Computed values

Compound & Space group & Method & Computed band gap [eV] \\
\hline
CdGe2ZnO4 & Imm2 & HSE06 & 1.22 \\